PBE0 run on Mg2GeO4 (P-3m1), neutral Mg vacancy (site 2 of 2), 28-atom cell finished: theoretical largest energy gap near the Fermi level = 3.632 eV, theoretical E_gap (HOMO-LUMO) = 0.000 eV, total spin moment m_s of the cell = 2 μB, maximum atom-resolved spin moment = 0.302 μB [experimental value: Mg2GeO4 (spinel, Fd-3m): optical gap = 5.1 eV (film, spectroscopic ellipsometry)]
DFT (r2SCAN) run on hafnium titanium nitride HfTi₃N₄ (R3̄m), neutral Ti vacancy (site 1 of 2), 32 atoms per supercell, pure elements as reference finished: formation energy = 2.97 eV
DFT (PBE) run on Li2CdZnP2 (R3m) finished: unit cell dimension a = 4.202 Å, c-axis length = 20.65 Å
DFT (PBE) run on Hf₄CN₃ (R3̄m), B substituting for N (site 1 of 2), 8.33% B doping (remark: doubtful: the k-mesh, or the interpolation on it, may be too coarse) finished: density of states N(E) averaged over approximately E_F ± 0.4 eV = 0.254 states/eV per atom
DFT (PBEsol) run on vanadium tungsten silicide VW₂Si₆ (Immm), (010) face, 7.8 Å thick film finished: density of states N(E) averaged over approximately E_F ± 0.2 eV = 0.757 states/eV per atom
MS2 run on Hf₃S₄Se₂, 2D form finished: ionization energy = 6.04 eV
r2SCAN+SOC run on bcc In, substitutional Cd impurity, on 1 of 32 sublattice sites (remark: doubtful: it includes the strain energy of another functional's geometry) finished: substitutional energy = 0.03 eV
DFT (r2SCAN) run on intermetallic CoPd₂Ni (Pmmm), (110) face, 4.3 Å thick film finished: E_vac − E_F = 4.99 eV
PET-OMAD-S+D3(BJ) (machine-learned potential) run on BiInSe₂Te (R3m), 2D form, 3 layers thick finished: cleavage energy = 0.71 J/m^2
DFT (PBE) run on scandium aluminum oxide ScAlO₃ (R3c) (remark: doubtful) finished: electron band mass = 2.80 mₑ
DFT (LDA) run on GaAl11 (Amm2), neutral Al vacancy (site 7 of 8), 36-atom cell, Ga-rich (remark: doubtful: it includes the strain energy of another functional's geometry) finished: formation energy = 0.68 eV
DFT (PBEsol) run on YOI, F substituting for O in a sheet, on 1 of 8 sublattice sites finished: unit cell dimension a = 3.891 Å, thickness t measured between outermost atomic centres = 5.948 Å, average distance from the impurity site to the 4 nearest atoms = 2.334 Å, per-atom area change ΔA/A_0 = -0.053 %